With r2SCAN, we obtain for Ti4AuC2As (P-6m2) a calculated band gap of 0.00 eV. With PET-OMat-S (machine-learned potential), we obtain for Ti7Cr6 (R-3m) a formation energy of 0.02 eV/atom. With HSE06, we obtain for In2MnTi2S6 (C2/m) a magnetic moment of 0.45 μB/atom. With HSE06, we obtain for Ti4Fe (I4/m) (remark: doubtful: it includes the strain energy of another functional's geometry) a formation energy of 0.06 eV/atom. Calculations on the (010) surface of Sr3Cu2O5 (Immm) (7.8 Å film) with vdW-DF-cx (remark: doubtful: the gap is so narrow that the bands may be crossed or inverted) yield a calculated smallest direct gap of 0.044 eV. With r2SCAN+D3(BJ), we obtain for ordered MoReS2.5Te1.5 (Pm) a formation energy of -0.50 eV/atom. With r2SCAN-L, we obtain for Pb at the Al position in PdAl2 (Fm-3m) (with 3.12% lead) (remark: doubtful) a density of states within about 0.4 eV of the Fermi level of 0.338 states/eV per atom. With r2SCAN, we obtain for Ge at the Sb position (site 4 of 5) in Ga6PSb5 (P3m1) (sublattice concentration 1/15) a lattice constant a of 4.216 Å, a lattice constant c of 21.02 Å, a mean distance from the doped site to its 4 nearest neighbours of 2.451 Å and a change in volume per atom of -1.428 %. Calculations on In6Al2PtO8 (Fm-3m) with r2SCAN yield a longitudinal speed of sound in a polycrystal of 5.683 km/s, a transverse speed of sound in a polycrystal of 2.965 km/s and an elastic Debye temperature of 405.1 K. Calculations on Ni3AgCu4 (Pmm2) with optPBE-vdW yield a volume of 12.4 Å³/atom. With r2SCAN, we obtain for a neutral C-site vacancy in Zr4CuC2N (R-3m) (calculated in a cell of 32 atoms) (remark: doubtful: the cells may differ in a second way, such as a distortion that only some of them made, so their differences needn't come from the stated change) a density of states within about 0.4 eV of the Fermi level of 0.468 states/eV per atom. Calculations on Cu2PtNiAl4 (P4/mmm) with MACE-MPA-0 (machine-learned potential) yield a shear modulus (Hill average) of 35.73 GPa, a Young's modulus (Hill average) of 99.65 GPa, an elastic constant C11 of 171.5 GPa, an elastic constant C12 of 157.7 GPa, an elastic constant C13 of 149.9 GPa and an elastic constant C33 of 162.0 GPa.